r2SCAN+D4 gives H4SeO3Cl2 (space group P1) a V/N of 16.5 Å3/atom.
r²SCAN predicts that Y2Ir2In (space group Cmmm) has a magnetic moment per atom of 0.00 μB per atom.
HSE predicts that KSrBi (space group Pnma) has a theoretical Eg of 1.28 eV.
r²SCAN predicts that KIrGe3 (space group I4mm) has a magnetic moment per atom of 0.00 μB per atom.
r²SCAN gives CsCr(SeO4)2 (space group P-3) a V/N of 16.3 Å3/atom.
r²SCAN predicts that Rb2KIrO6 (space group C2/m) has a theoretical lowest direct bandgap of 0.66 eV.
GGA-PBE gives DyRuSi (space group Pnma) (remark: 4f moments left out) a magnetic moment per atom of 0.00 μB per atom.
r²SCAN gives Rb3AuPb4 (space group Pmmn) a magnetic moment per atom of 0.00 μB per atom.
As measured, MgTe (P63mc) has a band gap of 3.49 eV (β, wurtzite, direct). HSE predicts that wurtzite MgTe (space group P6_3mc) has a theoretical Eg of 3.31 eV.
r²SCAN gives Cu2ZnTiS4 (space group I-4) a density ρ of 4.06 g cm⁻³, an energy above the lowest-energy combination of other phases of 35 meV per atom and an atomization energy per atom of 4.12 eV atom⁻¹.
r2SCAN+rVV10 predicts that KPb2Br5 (space group I4/mcm) has a magnetic moment per atom of 0.00 μB per atom.
Measurements on NaH4BO4 (P-1) find a formation enthalpy of -378 kcal/mol (298 K). r2SCAN+rVV10 predicts that NaH4BO4 (space group P2_1) has an E_form of -1.64 eV atom⁻¹.